DFT results

| Crystal | Case | Method | Remark | Result |
|---|---|---|---|---|
| Si(001) channel with La-doped HfO$_{2}$/SiO$_{2}$ as gate dielectric | Si atom (bonded to 1 O at 1.67 Å and 3 Si at 2.33 to 2.43 Å; 0.6 Å into the Si from the Si/SiO2 interface at the channel's lower face) in a stack | r2SCAN ΔSCF on HSE06 geometries | atoms' shifts narrowly missed their lab check; one small model of the interface; the frozen core made Si's shifts 12% too large in test molecules | Si 2p XPS peak shift towards higher binding energy from the average position inside the elemental silicon 0.98 eV |
| model 3 of the SiO$_{2}$/Si(001) interface | regular Si-Si bond with added H (charge 0; spin moment 1 μB; 0.5 Å into the Si from the interface; nearest its centre are Si at 0.7 Å, O at 1.3 Å and O at 1.9 Å) in a stack | PBEsol on HSE06 geometries | atoms' shifts narrowly missed their lab check; one small model of the interface; the passivant doesn't stay bonded at the defect; the named bond stays whole, and another breaks | initial-state shift in the 1s binding energy of one oxygen atom caused by the defect centered 3.4 Å away -0.02 eV; initial-state shift in the 2p binding energy of one silicon atom caused by the defect centered 3.5 Å away 0.08 eV; initial-state shift in the 1s binding energy of one oxygen atom caused by the defect centered 3.7 Å away 0.06 eV; initial-state shift in the 1s binding energy of one oxygen atom caused by the defect centered 3.9 Å away 0.03 eV; initial-state shift in the 2p binding energy of one silicon atom caused by the defect centered 4.0 Å away 0.09 eV; initial-state shift in the 2p binding energy of one silicon atom caused by the defect centered 4.2 Å away -0.46 eV |
| monoclinic HfO$_{2}$ | La–vacancy defect pair (La$_\text{Hf}$–V$_\text{O}$), O site, CN = 3 (Hf), d$_{avg}$ = 2.08 Å, M = 0 μB (q = -1), 1 μB (q = -2) | HSE06 | from an extrapolated curve; such barriers missed their lab check, and real ones can be far lower | ΔE$_{b}$ for e⁻ capture (Marcus), initial charge state -1 0.10 eV |
| Si0.5Ge0.5(100)-(2×1), with one H on each dimer atom | reaction Si-H* + SiMe3(NMe2) → Si-SiMe3* + HNMe2 (SiMe3(NMe2) = (dimethylamino)trimethylsilane), 1.22 nm² cell | optB88-vdW//r2SCAN+rVV10 | not checked against measurements; one random arrangement of the alloy | adsorbed-product state energy with respect to the isolated reactants -0.39 eV; energy of the separated products relative to the separated reactants 0.00 eV; energy of desorption of the volatile product 0.39 eV |